Calculated properties

alpha-NaVO3 [C2/c]
functional: DFT (r2SCAN)
highest LO frequency of the IR-active modes: 1027 1/cm

Nb₂Se₉ [C2/c]
functional: r2SCAN and r2SCAN+rVV10
highest LO frequency of the IR-active modes: 325 1/cm

NaClO₂·3H₂O [P1̄]
functional: r2SCAN and r2SCAN+rVV10
highest LO frequency of the IR-active modes: 3641 1/cm

CrP₃O₉ [P2₁/c]
functional: r2SCAN+U and HSE06
highest LO frequency of the IR-active modes: 1342 1/cm

Pb₂SmAl₃O₈ [Pn3̄m]
functional: DFT (r2SCAN)
highest LO frequency of the IR-active modes: 945 1/cm

Dy₂O₂S [P3̄m1]
functional: DFT (r2SCAN)
highest LO frequency of the IR-active modes: 560 1/cm

Li₅AlO₄ [Pmmn]
functional: DFT (r2SCAN)
highest LO frequency of the IR-active modes: 856 1/cm

V₄SiTe₄S₄ [F4̄3m]
functional: r2SCAN and PBEsol+U
highest LO frequency of the IR-active modes: 412 1/cm